[WC] GaInHgTe4 [I-4]: speed of sound (shear waves, polycrystal) = 1.593 km s⁻¹, Debye temperature from elastic wave velocities = 164.9 K
[MACE-MPA-0 (machine-learned potential)] ZrHfSc4Ba2O12 [Pm]: speed of sound (shear waves, polycrystal) = 3.322 km s⁻¹, Debye temperature from elastic wave velocities = 469.6 K
[revPBE+D3(BJ)] AgKCsSbCl6 [F-43m]: speed of sound (shear waves, polycrystal) = 1.774 km s⁻¹, Debye temperature from elastic wave velocities = 189.2 K
[GGA-PBE] ordered Hf0.5Ti0.5S2 [Pc]: speed of sound (shear waves, polycrystal) = 2.783 km s⁻¹, Debye temperature from elastic wave velocities = 344.0 K
[GFN1-xTB (tight binding)] Si7Ge [P-43m]: speed of sound (shear waves, polycrystal) = 4.226 km s⁻¹, Debye temperature from elastic wave velocities = 497.5 K
[r²SCAN] ordered Si0.125Ge0.875 [P-43m]: speed of sound (shear waves, polycrystal) = 3.399 km s⁻¹, Debye temperature from elastic wave velocities = 395.8 K
[MACE-MPA-0 (machine-learned potential)] Mo2Ti2ZrHfN6 [Pm]: speed of sound (shear waves, polycrystal) = 3.456 km s⁻¹, Debye temperature from elastic wave velocities = 522.7 K
[SevenNet-0 (machine-learned potential)] Hf2TiC3 [Immm]: speed of sound (shear waves, polycrystal) = 3.801 km s⁻¹, Debye temperature from elastic wave velocities = 551.2 K
[SevenNet-0 (machine-learned potential)] Co3MnB4 [Pm]: speed of sound (shear waves, polycrystal) = 3.544 km s⁻¹, Debye temperature from elastic wave velocities = 597.5 K
[SevenNet-l3i5 (machine-learned potential)] ZnMg2Cd3Te6 [P31m]: speed of sound (shear waves, polycrystal) = 1.584 km s⁻¹, Debye temperature from elastic wave velocities = 162.5 K
[GGA-PBE] Ga7AsP3Sb3 [R3]: speed of sound (shear waves, polycrystal) = 2.808 km s⁻¹, Debye temperature from elastic wave velocities = 317.6 K, reciprocal of the direction-averaged inverse hole effective mass = 0.076 mₑ
[rigid-ion Morse (force field)] Cr4MgCaO8 [F-43m] (remark: not the ground state): speed of sound (shear waves, polycrystal) = 3.297 km s⁻¹, Debye temperature from elastic wave velocities = 491.9 K
[PET-OMat-S (machine-learned potential)] SnZn4SiGe2N8 [P1]: speed of sound (shear waves, polycrystal) = 3.942 km s⁻¹, Debye temperature from elastic wave velocities = 570.5 K
[MACE-MPA-0+D3(BJ) (machine-learned potential)] Nb3TaN4O4 [Cm]: speed of sound (shear waves, polycrystal) = 3.061 km s⁻¹, Debye temperature from elastic wave velocities = 427.8 K
[SevenNet-0 (machine-learned potential)] Re2AgNaO8 [I-4]: speed of sound (shear waves, polycrystal) = 1.212 km s⁻¹, Debye temperature from elastic wave velocities = 165.1 K
[PET-OMat-S (machine-learned potential)] Co3FeMn2P3 [Amm2]: speed of sound (shear waves, polycrystal) = 3.472 km s⁻¹, Debye temperature from elastic wave velocities = 516.7 K
[GGA-PBE] AgCoV [Imm2] (remark: doubtful): speed of sound (shear waves, polycrystal) = 2.080 km s⁻¹, Debye temperature from elastic wave velocities = 290.7 K
[r2SCAN+D3(BJ)-ATM] LaSiGeTaO8 [I-4m2]: speed of sound (shear waves, polycrystal) = 3.523 km s⁻¹, Debye temperature from elastic wave velocities = 511.8 K
[MACE-MPA-0 (machine-learned potential)] GdCoNi4 [Cmmm]: speed of sound (shear waves, polycrystal) = 2.741 km s⁻¹, Debye temperature from elastic wave velocities = 380.0 K
[GGA-PBE] NbZr3B8 [P6/mmm]: speed of sound (shear waves, polycrystal) = 5.950 km s⁻¹, Debye temperature from elastic wave velocities = 903.5 K
[SevenNet-0 (machine-learned potential)] GaAlV2O6 [R3]: speed of sound (shear waves, polycrystal) = 3.076 km s⁻¹, Debye temperature from elastic wave velocities = 479.7 K
[r²SCAN] ordered Na0.75Li0.25H [Pm-3m]: speed of sound (shear waves, polycrystal) = 4.322 km s⁻¹, Debye temperature from elastic wave velocities = 608.7 K
[MACE-MPA-0 (machine-learned potential)] Si5Ge3 [P-43m]: speed of sound (shear waves, polycrystal) = 3.566 km s⁻¹, Debye temperature from elastic wave velocities = 425.2 K
[SevenNet-l3i5 (machine-learned potential)] ordered FeTe1.5S0.5 [Pm]: speed of sound (shear waves, polycrystal) = 2.199 km s⁻¹, Debye temperature from elastic wave velocities = 271.8 K